Calculated properties

Li3PTe2Se2 (space group Pc) / PET-OMat-S (machine-learned potential) / polycrystalline transverse sound velocity 1.562 km s⁻¹ / θ_D from elastic constants 173.9 K
Ru2Sn3Pb (space group Fmm2) / r²SCAN / polycrystalline transverse sound velocity 2.416 km s⁻¹ / θ_D from elastic constants 294.8 K
Y3SnGe3 (space group Cmcm) / PET-MAD-S 1.6 (machine-learned potential) / polycrystalline transverse sound velocity 2.644 km s⁻¹ / θ_D from elastic constants 305.5 K
Hf4Zr2FeAs2 (space group Amm2) / r²SCAN / polycrystalline transverse sound velocity 2.671 km s⁻¹ / θ_D from elastic constants 332.3 K
BaSr3CaZn (space group I4/mmm) / r²SCAN / polycrystalline transverse sound velocity 1.681 km s⁻¹ / θ_D from elastic constants 155.0 K
ordered Ta0.25Nb0.75Ir2 (space group P1) / PET-OMat-S (machine-learned potential) / polycrystalline transverse sound velocity 2.838 km s⁻¹ / θ_D from elastic constants 376.6 K
Sc2CuAuGa2 (space group Pmc2_1) / PET-MAD-S 1.6 (machine-learned potential) / polycrystalline transverse sound velocity 2.477 km s⁻¹ / θ_D from elastic constants 317.6 K
CdMgZn4O6 (space group Cm) / MACE-MPA-0+D3(BJ) (machine-learned potential) / polycrystalline transverse sound velocity 2.492 km s⁻¹ / θ_D from elastic constants 358.5 K
Ni9PbGe2 (space group P-3m1) / PET-OMat-S (machine-learned potential) / polycrystalline transverse sound velocity 2.655 km s⁻¹ / θ_D from elastic constants 384.8 K
In3Al2Ga2P2As5 (space group Cm) / HSE06 / polycrystalline transverse sound velocity 2.900 km s⁻¹ / θ_D from elastic constants 330.8 K
Co6HfZrTiSi6 (space group Fmm2) / SevenNet-0 (machine-learned potential) / polycrystalline transverse sound velocity 2.601 km s⁻¹ / θ_D from elastic constants 369.0 K
Mg2Si3O8 (space group C2/m) / GGA-PBEsol / polycrystalline transverse sound velocity 4.752 km s⁻¹ / θ_D from elastic constants 757.5 K
In2GaBP4 (space group Pmm2) / r²SCAN / polycrystalline transverse sound velocity 3.337 km s⁻¹ / θ_D from elastic constants 404.3 K
Mo6CuPt (space group Pm-3) / GAM / polycrystalline transverse sound velocity 3.235 km s⁻¹ / θ_D from elastic constants 433.0 K
Zr4C2NO (space group Cmmm) / r²SCAN / polycrystalline transverse sound velocity 4.788 km s⁻¹ / θ_D from elastic constants 678.8 K
LiAgPbMnCl6 (space group R3) / HSE06 / polycrystalline transverse sound velocity 1.487 km s⁻¹ / θ_D from elastic constants 168.9 K
Cd2Mg3ZnO6 (space group Cm) / MACE-MPA-0 (machine-learned potential) / polycrystalline transverse sound velocity 2.598 km s⁻¹ / θ_D from elastic constants 365.1 K
Fe5Co4Pd (space group P4/m) / GGA-PBEsol / polycrystalline transverse sound velocity 2.647 km s⁻¹ / θ_D from elastic constants 393.3 K
Hf2Ti4PdSb (space group Pm) / r²SCAN / polycrystalline transverse sound velocity 2.625 km s⁻¹ / θ_D from elastic constants 332.2 K
Zr3NbFe4P4 (space group Pm) / r²SCAN / polycrystalline transverse sound velocity 4.283 km s⁻¹ / θ_D from elastic constants 594.6 K
Mn5FeC2 (space group Pmn2_1) / MACE-MPA-0 (machine-learned potential) / polycrystalline transverse sound velocity 3.702 km s⁻¹ / θ_D from elastic constants 588.7 K
Cd4Te2SSe (space group Cm) / Stillinger-Weber (force field) / polycrystalline transverse sound velocity 2.107 km s⁻¹ / θ_D from elastic constants 225.1 K
Ti4Co3IrAs4 (space group P-43m) / r²SCAN / polycrystalline transverse sound velocity 3.367 km s⁻¹ / θ_D from elastic constants 452.0 K
HfZrIr2Sb2 (space group P-42m) / GGA-PBEsol / polycrystalline transverse sound velocity 2.356 km s⁻¹ / θ_D from elastic constants 283.7 K